{"formula": "Se4Te2Zr3", "case": "S-on-Te substitution (S_{Te}) in a sheet, 10% S", "xc": "TASK", "theoretical widest gap near the Fermi level [eV]": 0.706, "theoretical gap between filled and empty levels [eV]": 0.706}
{"formula": "Ni2Si3", "sg": "#194", "case": "Pt-on-Ni substitution (Pt_{Ni}), 1 in 12", "xc": "r2SCAN meta-GGA", "lattice constant a [Å]": 3.677, "lattice constant c [Å]": 11.18, "mean distance from the doped site to its 8 nearest neighbours [Å]": 2.479, "change in volume per atom [%]": 2.041}
{"formula": "Cd2Zn2Hg2S3Se3", "sg": "Cm", "xc": "HSE06 hybrid DFT", "theoretical band gap [eV]": 1.3}
{"formula": "AlFe", "sg": "#74", "case": "(001) slab, 4.1 Å film", "xc": "HSE06 hybrid DFT", "remark": "doubtful: the cells may be in different spin or electronic states, so their differences needn't come from the stated change", "density of states within about 0.2 eV of the Fermi level [states/eV per atom]": 0.180, "spin polarisation near the Fermi level [%]": 17.59, "largest spin moment on one atom [μB]": 3.017}
{"formula": "BiCuS2", "sg": "#166", "xc": "r2SCAN meta-GGA", "lattice constant a [Å]": 4.190, "lattice constant c [Å]": 21.43, "density [g/cm³]": 5.147, "mean distance to the nearest neighbour [Å]": 2.287, "shortest distance between two atoms [Å]": 2.107, "experimental value": "BiCuS2 (emplectite, Pnma): density = 6.38 g/cm³ (298 K, specific gravity)"}
{"formula": "I2La2O8SbY3", "sg": "#107", "xc": "SevenNet-l3i5 (machine-learned potential)", "formation energy [eV per atom]": -2.9}
{"formula": "La3Y2", "sg": "#166", "xc": "PET-OMAD-S (machine-learned potential)", "remark": "without LO-TO splitting", "highest zone-center phonon frequency [cm⁻¹]": 85}
{"formula": "LaSc2Rh9", "sg": "C2/m", "xc": "r2SCAN meta-GGA", "remark": "doubtful: it includes the strain energy of another functional's geometry", "formation energy [eV per atom]": -0.6}
{"formula": "Mg5Sc3", "sg": "Cmmm", "case": "Ta substituting for Sc (14-fold site), 1 in 12", "xc": "DFT-LDA", "density of states within about 0.4 eV of the Fermi level [states/eV per atom]": 0.887}
{"formula": "AuCuRb2Te2", "case": "(100) thin film, about 8 Å thick (on the ordered crystal's own axes), with Cs for the outermost Rb", "xc": "GGA-PBEsol", "mean distance to the nearest neighbour [Å]": 2.909, "distance from a replaced site to the nearest atom of the rest of the film [Å]": 3.736}
{"formula": "SeTe2Zn3", "sg": "#186", "case": "(10-10) slab, 3.6 Å film", "xc": "HSE12", "ionization potential [eV]": 6.1}
{"formula": "AlCu5Pt6", "sg": "#65", "xc": "MVS", "density of states within about 0.4 eV of the Fermi level [states/eV per atom]": 0.464}
{"formula": "AlBaOSr2", "sg": "#47", "case": "neutral Sr monovacancy (V_{Sr}), 30-atom cell, from the pure elements", "xc": "r2SCAN+rVV10", "formation energy [eV]": 1.4}
{"formula": "Sc4ZnC2Bi", "sg": "P-6m2", "xc": "MACE-MPA-0 (machine-learned potential)", "lowest optical phonon at the zone centre (negative if imaginary) [cm⁻¹]": 48.50}
{"formula": "Hf2Nb3TiC6", "sg": "C2/m", "xc": "r2SCAN meta-GGA", "lattice constant a [Å]": 10.59, "lattice constant b [Å]": 3.185, "lattice constant c [Å]": 9.029, "density [g/cm³]": 9.118, "mean distance to the nearest neighbour [Å]": 2.225, "β of the conventional cell [°]": 115.4}
{"formula": "BaCaCuO3", "sg": "#12", "case": "(100) slab, 18.6 Å film", "xc": "r2SCAN meta-GGA", "remark": "doubtful", "work function [eV]": 1.9}
{"formula": "Sc3Te4", "sg": "#65", "case": "Br-on-Te substitution (Br_{Te}) (5-fold site), 1 in 16", "xc": "r2SCAN+SOC", "density of states within about 0.4 eV of the Fermi level [states/eV per atom]": 0.451}
{"formula": "BaF5ISn2", "sg": "#51", "case": "S-on-F substitution (S_{F}) (site 3 of 3), 1 in 20", "xc": "GAM", "remark": "doubtful: the moment doesn't fit the electron count, so bands are partly filled on this k-mesh", "net spin moment of the cell [μB]": 0.702, "largest spin moment on one atom [μB]": 0.131}
{"formula": "BaPdZn2", "sg": "#160", "case": "(11-20) slab, 8.8 Å film", "xc": "rev-vdW-DF2", "density of states within about 0.2 eV of the Fermi level [states/eV per atom]": 0.599}
{"formula": "AuNi5Te8", "sg": "#119", "case": "neutral Te monovacancy (V_{Te}) (next to 1 Au and 3 Ni), 28-atom cell", "xc": "HSE06 hybrid DFT", "density of states within about 0.4 eV of the Fermi level [states/eV per atom]": 0.425}
{"formula": "AuCu5Pt6", "sg": "#71", "case": "(001) slab, 11.6 Å film", "xc": "r2SCAN+SOC", "remark": "doubtful", "density of states within about 0.2 eV of the Fermi level [states/eV per atom]": 0.883}
{"formula": "AgCoCu5", "sg": "#160", "case": "(11-20) slab, 5.2 Å film", "xc": "r2SCAN meta-GGA", "largest spin moment on one atom [μB]": 2.100}
{"formula": "B3Ga2P5", "sg": "#8", "xc": "HSE06 hybrid DFT", "onset of strong absorption (10 per μm) [eV]": 3.709, "reflectance at 589 nm [%]": 27.60, "refractive index at 589 nm": 3.214, "extinction coefficient at 589 nm": 0.010, "refractive index at 193 nm": 3.143, "extinction coefficient at 193 nm": 3.408}
{"formula": "Ag2CdGeSeTe3", "sg": "#8", "xc": "GGA-PBEsol", "remark": "without LO-TO splitting", "highest zone-center phonon frequency [cm⁻¹]": 238}
{"formula": "CoSc2Si2", "sg": "#127", "case": "(100) slab, 6.1 Å film", "xc": "r2SCAN+rVV10", "theoretical band gap [eV]": 0.0}
{"formula": "BiIrP", "sg": "#14", "case": "(001) slab, 11.7 Å film", "xc": "r2SCAN meta-GGA", "surface energy [J/m²]": 1.2}
{"formula": "Cu2GeTe4Zn", "sg": "#82", "case": "Ga-on-Ge substitution (Ga_{Ge}), 1 in 5", "xc": "r2SCAN meta-GGA", "theoretical gap between filled and empty levels [eV]": 0.000}
{"formula": "GeS", "sg": "#38", "case": "Ga-on-Ge substitution (Ga_{Ge}) (4-fold site), 1 in 12", "xc": "rVV10", "substitution energy [eV]": 0.1}
{"formula": "Ge3NbSiTi", "sg": "#5", "case": "(100) slab, 6.4 Å film", "xc": "HSE06 hybrid DFT", "theoretical band gap [eV]": 0.0}
{"formula": "Ag2CuSbSe4", "sg": "#121", "xc": "BEEF-vdW", "density of states within about 0.2 eV of the Fermi level [states/eV per atom]": 0.237}
{"formula": "Au2RhZn5", "sg": "#69", "xc": "PBEsol+DMFT", "largest lasting moment of a d shell in the paramagnet [μB]": 0.042, "largest instantaneous moment of a d shell [μB]": 0.993, "mass enhancement of the quasiparticles": 1.025}
{"formula": "Al5Ru6W", "sg": "#65", "case": "(010) slab, 6.3 Å film", "xc": "HSE06 hybrid DFT", "work function [eV]": 4.7}